- orthorhombic Zr2PbBaO6 in Pmm2, +3% strain along [001], no Poisson relaxation: rVV10 energy relative to the unstrained cell 7.182 meV/atom, uniaxial stress, positive in tension 4.736 GPa
- orthorhombic ordered Si0.5Sn0.5 in Imm2, ε_biax = -1.2% in the (001) plane: PW91 energy relative to the unstrained cell 2.521 meV/atom, mean in-plane stress, positive in tension -1.216 GPa
- ZrCr2MoN4 in P3m1, P3m1 order with 12% unlike pairs: GGA-PBEsol (remark: not the ground state; doubtful: the run may have ended in a false, metastable or unconverged electronic or spin state) volume 9.3 Å³/atom
- rhombohedral Nb4HfC5 in R-3m, +2.4% (0001) biaxial strain, out-of-plane dimension fixed: GGA-PBE mean distance to the nearest neighbour 2.283 Å, shortest distance from Nb to its first shell of neighbours 2.262 Å, longest distance from Nb to its first shell of neighbours 2.304 Å
- trigonal Al2Co in P-3m1: GGA-PBE density of states within about 0.2 eV of the Fermi level 0.566 states/eV per atom, mean Fermi velocity 4.841 10⁵ m/s, spin polarisation near the Fermi level -12.13 %, largest spin moment on one atom 0.686 μB
- tetragonal Sc2YLaO6 in P4/mmm: GGA-PBEsol volume 12.8 Å³/atom
- aluminium antimonide: r²SCAN bulk modulus 56 GPa; vs expt.: bulk modulus = 58 GPa (zincblende)
- matlockite-type SrFCl in P4/nmm: GGA-PBE (remark: without LO-TO splitting) highest zone-center phonon frequency 296 cm-1
- trigonal Ni3Co4Fe in P3m1, +5.4% shear deformation between [11-20] and [1-100]: TPSS density of states within about 0.2 eV of the Fermi level 0.994 states/eV per atom, spin polarisation near the Fermi level -68.35 %, largest spin moment on one atom 2.444 μB
- NaLiTa2O6 in R32, +1.5% uniaxial strain along [1-100]: GGA-PBE (remark: doubtful) hole mass (harmonic mean over directions) 2.500 m_e
- AsI3 in R-3: LAK hole mass (harmonic mean over directions) 1.635 m_e
- cubic AlCuPt in F-43m: GGA-PBE elastic constant C44 6.65 GPa